{"compound": "zircon (ZrSiO4)", "system": "W_Si defect", "method": "HSE06 hybrid DFT", "r_min(W–O), charge state q = +2 [angstrom]": 1.74, "displacement of W from the lattice site in charge state +2 [angstrom]": 0.00, "r_min(W–O), charge state q = +1 [angstrom]": 1.80, "displacement of W from the lattice site in charge state +1 [angstrom]": 0.00, "r_min(W–O), charge state q = 0 [angstrom]": 1.84, "displacement of W from the lattice site in charge state 0 [angstrom]": 0.04}
{"compound": "tetragonal BTO", "system": "W_i defect", "method": "DD-RSH-CAM", "remark": "the perfect host is probably unstable at 0 K; the guest may have taken a host atom's site; this charge state isn't settled", "r_min(W–O), charge state q = +2 [angstrom]": 1.96, "r_min(W–O), charge state q = 0 [angstrom]": 2.08}
{"compound": "alpha-beryllium oxide", "system": "W_Be defect", "method": "HSE06 hybrid DFT", "r_min(W–O), charge state q = +1 [angstrom]": 1.88, "displacement of W from the lattice site in charge state +1 [angstrom]": 0.33, "r_min(W–O), charge state q = 0 [angstrom]": 1.97, "displacement of W from the lattice site in charge state 0 [angstrom]": 0.42, "r_min(W–O), charge state q = -1 [angstrom]": 1.97, "displacement of W from the lattice site in charge state -1 [angstrom]": 0.59}